Computed values

[r²SCAN] amorphous In-Ga-Zn-O (In:Ga:Zn = 4:2:3), Zn atom (neighbours O at 1.99, 2.00 and 2.02 Å; H at 1.57 Å; nearest metal In at 3.06 Å; 1.57 Å from the defect) at interstitial H (charge -1; as H on metal; nearest metals Zn at 1.6 Å, In at 2.1 Å, In at 2.9 Å, In at 3.0 Å and In at 3.1 Å) (remark: such values missed their lab check; a learned potential made the glass; usually not the lowest form at this charge): quadrupole coupling C_Q of ⁶⁷Zn = -24.3 MHz, field-gradient asymmetry η = 0.84
[HSE06//r²SCAN+rVV10] OH-passivated 4H-SiC(0001) (one ligand per surface Si) with 1.0 Si–OH sites per nm² converted to Si–Cl, 0.98 nm² slab cell (remark: on the hexagonally stacked one of this polytype's two terraces; r2SCAN+rVV10 missed its lab check on level shifts; the starting surface has a lower form): shift of the vacuum level from the unmodified surface (against the potential deep in the slab) = 0.15 eV
[B3LYP-D4/C-PCM with no outer waters] aqueous-phase [In(N2H5)(OH)(H2O)4]3+, octahedral, singlet, ligand bound by 1 amine N, protonated at amine N; ligand, in any protonation state: hydrazine: highest harmonic wavenumber = 3797 cm-1
[RPBE on rescaled r²SCAN geometries (VASP)] Al (space group Fm-3m), P on Al's site at the intrinsic stacking fault on (111) (remark: not checked against measurements): segregation energy (on the site nearest the fault plane, negative if bound) = -0.088 eV
[PBEsol on HSE06 geometries] silicon (Si), interstitial aluminum atom (Al_i), charge +2, spin 1/2, about Td symmetry, nucleus: Si with 4 Si at 2.35 to 2.36 Å, 4.85 Å from the atom with the most spin, mean of 4 alike (remark: another electronic state than HSE06's; not a gapped ground state in this method): net spin on the atom (in its Voronoi cell) = 0.004 electrons
[PBE0-D3(BJ)] the gas-phase reaction Rh(acac)(cod) → Rh(CH3)(cod) + CH3C(O)CHCO, acac: acetylacetonate, cod: 1,5-cyclooctadiene (remark: not checked against measurements): reaction enthalpy at 298 K = 305.1 kJ/mol, reaction entropy at 298 K and 1 bar = 223 J/(mol K)
[r²SCAN] TiN(111)–Hf0.5Zr0.5O2–TiN(111) sandwich structure with Hf0.5Zr0.5O2 in the orthorhombic phase, Ti atom (bonded to 3 N at 2.05 to 2.08 Å and 1 O at 2.24 Å; in the electrode's outer plane that the polarization points away from) in a stack (remark: one small model of the interface; the stack's own moments are left out): Bader charge of Ti (ground state) = 1.25 e
[harmonic transition-state theory on rev-vdW-DF2] SiBrI* → SiBr* + I* on the Si-terminated (10-11) surface of hexagonal MoSi2 (remark: this method missed its lab check on barriers; the surface itself rearranges; the saddle has no imaginary mode on a rigid slab; the barrier may be too low, as DFT didn't follow the whole path): log10 of the forward rate constant in s⁻¹ (200 °C) = 9.3, log10 of the forward rate constant in s⁻¹ (300 °C) = 9.9, log10 of the forward rate constant in s⁻¹ (400 °C) = 10.3, log10 of the backward rate constant in s⁻¹ (300 °C, per site at unit coverages) = 4.8
[B3LYP-D4/C-PCM] first transition state in the aqueous cleavage of the Si-O bond of Si(OH)2F-OSi(OH)3 (a cluster model of SiO2) by HF2⁻ with NH4⁺, 3 further explicit waters, etchant at 1 mol/L, its parts already together, associative path; at this point: Si-F forms: Si-O distance (bond to the leaving group) = 1.626 Å, magnitude of the imaginary frequency = 179 cm-1, Si-F distance (forming bond) = 2.287 Å, angle between the forming bond and the bond to the leaving group = 83 degrees
[dielectric-dependent range-separated hybrid r²SCAN] As substituting for Se in free-standing monolayer 2H-MoSe2: most stable charge with Fermi level in mid gap = -1 e, highest stable charge = 1 e, lowest stable charge = -1 e
[PBEsol ΔSCF on r²SCAN+rVV10 geometries] bare TiN(100), Cl atom (bonded to Si, and to Ti of the surface; Cl-Si 2.24 Å, Cl-surface Ti 2.62 Å; one of 2 alike) of intact adsorbed Si2Cl6, coverage 0.86 per nm² (remark: its lab check passed, but had no case like this; partly dissociated, with a bond stretched by over 18%): core-level Cl 2p3/2 binding energy (from the Fermi level, calibrated to one measured line) = 199.34 eV
[ωB97M-V//ωB97X-D3(BJ)] anion dissociation (CFBr⁻ → CBr + F⁻, gas phase) (remark: not checked against measurements): dissociation energy at 0 K = 3.00 eV
[r²SCAN+rVV10] polar orthorhombic (Pca21) Hf0.5Zr0.5O2 with Sr on 6.25% of the cation sites and compensating vacancies on 3.12% of the O sites, stress-free, one quasi-random Hf15Zr15Sr2O62 cell, single domain, axis 1 the long one and 3 along the polarization as counted from fluorite: clamped-ion piezoelectric constant e33 = 0.54 C/m², internal-strain part of the piezoelectric constant e33 = -2.01 C/m², clamped-ion elastic constant C33 = 413 GPa
[HSE06 on r²SCAN geometries] amorphous In-Ga-Zn-O (In:Ga:Zn = 1:4:1), H atom (neighbours Ga at 1.70 Å (which has 4 O), Zn at 1.81 Å (3 O); nearest O at 2.53 and 2.58 Å) at an O vacancy holding one H (charge 0; as H on metal; the missing O was bonded to 2 Ga and 1 Zn; nearest metals Ga at 1.8 Å, Ga at 2.0 Å, Zn at 2.1 Å, Ga at 2.9 Å and Ga at 3.6 Å) (remark: a learned potential made the glass; it may ionize in a larger cell; this form is never the stable one in HSE06): net s spin on the atom (in its PAW sphere) = 0.025 electrons
[RPBE + defect scattering theory] CuAl (space group C2/m), Al vacancy, the 2d Al site, cell with β = 125° (remark: not checked against measurements): residual resistivity in the dilute limit (averaged over directions) = 7.24 μΩ cm per at.%
[HSE06 on r²SCAN geometries] In2O3 in the amorphous phase, In atom (bonded to 5 O at 1.97 to 2.38 Å), defect-free quenched configuration #4 (remark: such values missed their lab check, which had only other elements; a learned potential made the glass): quadrupole coupling C_Q of ¹¹⁵In = -415 MHz
[scalar-relativistic CCSD(T)] Sc + In system (two neutral atoms in free space), state: lowest found, energy reference: free atoms (remark: not checked against measurements): interaction energy (2.4 Å apart) = -0.005 eV, interaction energy (2.6 Å apart) = -0.547 eV
[r²SCAN] a-In-Zn-O (cation ratio In:Zn = 1:3), O atom (neighbours In at 2.02 Å (which has 4 O), Zn at 2.03 Å (4 O), Zn at 2.03 Å (4 O), Zn at 2.35 Å (4 O); 2.79 Å from the defect) at an O vacancy (charge +1; the missing O was bonded to 1 In and 3 Zn; nearest metals Zn at 1.9 Å, Zn at 1.9 Å, Zn at 2.5 Å, In at 2.6 Å and In at 3.3 Å) (remark: not checked against measurements; a learned potential made the glass; it may ionize in a larger cell; this form is never the stable one in HSE06): isotropic ¹⁷O hyperfine coupling = -60.3 MHz, principal ¹⁷O hyperfine value (smallest in size) = -53.0 MHz, principal ¹⁷O hyperfine value (middle in size) = -53.4 MHz, principal ¹⁷O hyperfine value (largest in size) = -74.6 MHz
[r²SCAN+rVV10] ZrO2 (polar orthorhombic, No. 29) doped with Zn and W on 3.12% and 3.12% of the cation sites respectively, stress-free, one Zr30ZnWO64 SQS, monodomain, 1 = long axis, 3 = polarization direction with fluorite as the nonpolar reference (remark: not checked against measurements): piezoelectric constant d33 = -2.7 pm/V, piezoelectric constant d31 = -4.6 pm/V, piezoelectric constant d32 = -3.1 pm/V, piezoelectric constant d15 = -3.8 pm/V, piezoelectric constant d24 = 8.4 pm/V, piezoelectric constant d33,f of a clamped film (along c) = -4.97 pm/V
[r²SCAN+rVV10] midpoint geometry between the AbA-BcB and AbA-CaC stacking orders of R-type bilayer WSe2, with -4% biaxial strain applied, stacking notation starts at the bottom, capitals mark anions (remark: not checked against measurements): energy relative to AbA BcB stacking = 11.86 meV per unit cell, interlayer spacing between the facing atomic planes = 3.437 Å
[rev-vdW-DF2//r²SCAN+rVV10] β-Si3N4(0001) with 6.0 NH2 and 6.0 NH per nm², etch step (*N)2SiF2 + CH2F2(g) → (*N)SiF3 + *N(CH2F) (CH2F2 breaking the Si-N back bond; once the site has reacted with 1 HF; the site also has a dative bond to *NH2), 1.50 nm² cell (remark: not checked against measurements): adsorption energy before reaction (negative if bound) = -0.34 eV, reaction energy (from the separated reactants to the product) = 0.04 eV
[transition-state theory on RPBE//r²SCAN+rVV10] fluorinated (-111) surface of monoclinic HfO2 with 18.3 F atoms per nm², ligand transfer F* + SiCl4 → Cl* + SiFCl3, which hands Cl to a top Hf atom (originally bonded to 5 F and 3 O; already with 1 Cl in place of as many F), 1.31 nm² slab cell (remark: r2SCAN+rVV10 missed its lab check on barriers; a higher saddle may lie on the way; the products lie above the transition state; the starting surface has a lower form; the surface is metastable, as it has a lower form): log10 of the rate of crossing the barrier in s⁻¹ (from the gas at 1 Torr, per free site, 150 °C) = -32.1, log10 of the rate of crossing the barrier in s⁻¹ (from the gas at 1 Torr, per free site, 250 °C) = -26.0, log10 of the rate of crossing the barrier in s⁻¹ (from the gas at 1 Torr, per free site, 350 °C) = -21.7
[LAK on r²SCAN geometries] a-InGaZnO4 obtained at a quenching rate of 3 K ps⁻¹, Zn atom (bonded to 4 O; 3.09 Å from the defect) at an O vacancy (charge +2; the missing O was bonded to 1 In and 2 Ga; nearest metals Ga at 2.4 Å, Zn at 2.7 Å, Ga at 2.7 Å, In at 2.8 Å and Zn at 2.8 Å) (remark: such values missed their lab check; a learned potential made the glass): quadrupole coupling C_Q of ⁶⁷Zn = 34.1 MHz
[rev-vdW-DF2] bimolecular surface step from Al(CH3CH(CH2)CH3)3* + TiBr4* to Al(CH3CH(CH2)CH3)3Br* + TiBr3* on Al3Ti(110) terminated by Al atoms (remark: this method puts whole depositions too far uphill; the program warned about an electronic state): reaction energy (each species adsorbed separately) = 0.19 eV
[r²SCAN+rVV10] bare, unpassivated (10-10) AlN, surface Al atom (bonded to 3 N, and to C of the adsorbate; 0.1 Å below the adsorbate-free surface's top heavy atom) beside intact adsorbed CO, θ = 1.08 nm⁻²: shortest bond length Al-N = 1.78 Å, longest bond length Al-N = 1.87 Å, bond length Al-C (to the adsorbate) = 2.15 Å
[r²SCAN+rVV10] hydroxylated anatase TiO2(001) (4.7 terminal OH per nm²) with adsorbed MoOCl4, 0.78 intact molecules per nm² (remark: not checked against measurements; the real surface's reconstruction is left out): adsorption energy (negative if bound) = -1.14 eV
[rev-vdW-DF2] elementary step BH2Br* + * → BH2* + Br* on W(110) (remark: this method missed its lab check): activation barrier from the adsorbed reactant = 0.05 eV, energy of the transition state relative to the gas-phase reactant = -3.03 eV
[ωB97M-V//ωB97X-D3(BJ)] process IrH(CO)2(g) + e⁻ → Ir(CO)2(g) + H⁺(g) + 2e⁻ (remark: not checked against measurements; includes a large, rough spin-orbit shift): thermochemical threshold energy at 0 K = 16.11 eV
[r²SCAN-D4//ωB97X-D3(BJ)] gaseous ZnH(OEt), name: ethoxohydridozinc (remark: not checked against measurements): vertical ionization energy = 9.32 eV, adiabatic ionization energy = 8.97 eV
[scalar-relativistic LDA] Zr + Ag system (two neutral atoms in free space), unrestricted formalism, lowest electronic state obtained (remark: unlike r2SCAN's): net number of unpaired spins (0.4 Å apart) = 1
[ωB97M-V//ωB97X-D3(BJ)] dissociative electron attachment to gas-phase BClBr2 yielding Br⁻ and BClBr (remark: not checked against measurements): thermochemical threshold energy at 0 K = 1.03 eV
[PBEsol] PbGa5Ba5 (space group P-6m2, No. 187), r2SCAN-relaxed structure: mean Fermi velocity = 4.45 ×10⁵ m/s